Computed values

formula; space group; case; method; remark; result
intermetallic Y₃Lu₃Ru₄Ni₂; I4/mmm, No. 139; -; HSE06; -; "DOS near EF (about ±0.4 eV) 0.366 states/eV per atom; mixing energy relative to Y₃Ru₂Ni and Lu₃Ru₂Ni in the P4/mmm structure 3.445 meV/atom"
hafnium nickel silicide (Hf₄NiSi); I422, No. 97; -; r2SCAN+rVV10; -; DOS near EF (about ±0.4 eV) 0.977 states/eV per atom
intermetallic VCr₄Al; F4̄3m, No. 216; point defect Vac_V×, 24-atom cell; PBEsol; -; DOS near EF (about ±0.4 eV) 0.863 states/eV per atom
niobium indium sulfide (Nb₆InS₈); P3, No. 143; point defect Se_S (site 4 of 4), 6.25% Se; PBEsol; -; DOS near EF (about ±0.4 eV) 0.338 states/eV per atom
intermetallic Hf₂NiAl₃; P6₃/mmc, No. 194; point defect Zr_Hf, 1 in 12; r²SCAN; -; DOS near EF (about ±0.4 eV) 0.776 states/eV per atom
La4Al2O; I4/mmm; -; PBEsol; -; "DOS near EF (about ±0.4 eV) 0.974 states/eV per atom; Voigt–Reuss–Hill shear modulus 13.35 GPa; Young's modulus (Voigt–Reuss–Hill average) 37.11 GPa; C11 112.8 GPa; C12 33.73 GPa; C13 38.45 GPa"
intermetallic FeRu₃Zn₁₂; Amm2, No. 38; -; HSE06; -; "DOS near EF (about ±0.4 eV) 0.146 states/eV per atom; spin polarization near the Fermi level 29.60 %; maximum atom-resolved spin moment 2.638 μB"
intermetallic Ba₆PdAu₂Ag; R3, No. 146; -; r²SCAN; -; DOS near EF (about ±0.4 eV) 0.665 states/eV per atom
intermetallic La₃Cu₂Al₃; P2₁/m, No. 11; -; LDA; -; DOS near EF (about ±0.4 eV) 0.769 states/eV per atom
hafnium nickel telluride (Hf₆NiTe₂); P31m, No. 157; point defect P_Te, 1 in 6; PBEsol; -; DOS near EF (about ±0.4 eV) 0.627 states/eV per atom
cesium potassium nickel fluoride (Cs₂KNiF₆); Fm3̄m, No. 225; point defect Sr_Cs, 1 in 8; PBEsol; -; "DOS near EF (about ±0.4 eV) 0.376 states/eV per atom; spin polarization near the Fermi level -14.82 %; net magnetic moment of the simulation cell (spin only) 6.775 μB; maximum atom-resolved spin moment 1.884 μB"
Yb2MnS4; Fd-3m; neutral Yb vacancy, 28-atom cell; PBEsol; doubtful; "DOS near EF (about ±0.4 eV) 2.153 states/eV per atom; spin polarization near the Fermi level 71.53 %; net magnetic moment of the simulation cell (spin only) 10 μB"
CrN; I4/mmm; Ni substituting for Cr, 1 in 16; PBEsol; -; "DOS near EF (about ±0.4 eV) 0.763 states/eV per atom; spin polarization near the Fermi level 8.18 %; net magnetic moment of the simulation cell (spin only) 1.107 μB; maximum atom-resolved spin moment 1.992 μB"
lanthanum silver tin germanide (La₃Ag₄Sn₂Ge₂); C2/m, No. 12; point defect In_Sn, 1 in 6; PBEsol; -; DOS near EF (about ±0.4 eV) 0.353 states/eV per atom
lanthanum platinum borocarbide (LaPt₂B₂C); I4/mmm, No. 139; -; SOGGA; -; DOS near EF (about ±0.4 eV) 0.367 states/eV per atom
barium silver oxide (BaAgO₂); Cmmm, No. 65; -; r2SCAN+rVV10; -; DOS near EF (about ±0.4 eV) 0.173 states/eV per atom
platinum lead silicide (Pt₅PbSi); P4/mmm, No. 123; point defect Pbᵢ×, 28-atom cell; WC; -; DOS near EF (about ±0.4 eV) 0.362 states/eV per atom
molybdenum nickel silicide (Mo₉NiSi₆); C2, No. 5; point defect V_Mo× (6-fold site), 32-atom cell; HSE06; -; DOS near EF (about ±0.4 eV) 0.387 states/eV per atom
TiMo3Ge7Si; Pm; neutral Ti-on-Mo antisite (site 3 of 3), 24-atom cell; MS-B86bl; -; DOS near EF (about ±0.4 eV) 0.457 states/eV per atom
palladium cobalt germanide (PdCoGe); P6̄2m, No. 189; point defect V_Ge× (next to 3 Co, 2 Ge and 6 Pd), 27-atom cell; HSE06; not the ground state; "DOS near EF (about ±0.4 eV) 0.239 states/eV per atom; spin polarization near the Fermi level -21.78 %; maximum atom-resolved spin moment 2.013 μB"
intermetallic TaPd₂; Immm, No. 71; point defect Ag_Ta, 1 in 9; PBEsol; -; DOS near EF (about ±0.4 eV) 0.578 states/eV per atom
Si₂CGe; Pmm2, No. 25; point defect V_Ge× (site 2 of 3), 48-atom cell; PBEsol; -; DOS near EF (about ±0.4 eV) 0.151 states/eV per atom
Chevrel-phase NaMo₆Se₈; -; -; r²SCAN; -; DOS near EF (about ±0.4 eV) 0.471 states/eV per atom
intermetallic ZrNbRu₂; P4/mmm, No. 123; point defect Hf_Zr, 1 in 8; BEEF-vdW; -; DOS near EF (about ±0.4 eV) 0.989 states/eV per atom
ordered NbW₀.₅Mo₀.₅; F4̄3m, No. 216; point defect Nb_Mo×, 32-atom cell; HSE06; -; DOS near EF (about ±0.4 eV) 0.561 states/eV per atom
intermetallic IrSn₂; Fm3̄m, No. 225; -; vdW-DF-cx; -; DOS near EF (about ±0.4 eV) 0.454 states/eV per atom
calcium platinum aluminum germanide (CaPt₂AlGe); P4/nmm, No. 129; point defect Ge_Al×, 30-atom cell; PBEsol; -; DOS near EF (about ±0.4 eV) 0.520 states/eV per atom
PtAg3; Pm-3m; Co substituting for Pt, 1 in 8; PBEsol; -; "DOS near EF (about ±0.4 eV) 0.432 states/eV per atom; spin polarization near the Fermi level -26.75 %; net magnetic moment of the simulation cell (spin only) 1.766 μB; maximum atom-resolved spin moment 1.863 μB"
yttrium platinum palladium germanide (Y₂Pt₃PdGe₄); P4̄m2, No. 115; point defect V_Ge× (site 3 of 3), 30-atom cell; HSE06; -; DOS near EF (about ±0.4 eV) 0.389 states/eV per atom
Sn4S5Te3; P3m1; Sb substituting for S (site 4 of 5), 1 in 15; rVV10; -; DOS near EF (about ±0.4 eV) 0.476 states/eV per atom
intermetallic TaIr; I4₁/amd, No. 141; point defect Nb_Ta, 1 in 18; optB86b-vdW; -; DOS near EF (about ±0.4 eV) 0.613 states/eV per atom
intermetallic IrPdZnSn; I4̄m2, No. 119; point defect V_Sn×, 32-atom cell; LDA; -; DOS near EF (about ±0.4 eV) 0.315 states/eV per atom